DFT results

crystal, case, theory, remark, adsorbate-induced VL shift vs. the surface before adsorption [eV]
α-cristobalite SiO2(101) with 4.9 single silanols per nm², "adsorbed product of the step O-H* + Fe(iPr-amd)2 → O-Fe(iPr-amd)* + HiPr-amd (iPr-amd = N,N'-diisopropylacetamidinato), coverage 0.61 per nm²", r2SCAN on r2SCAN+rVV10 geometries, the product may have lower forms, -0.65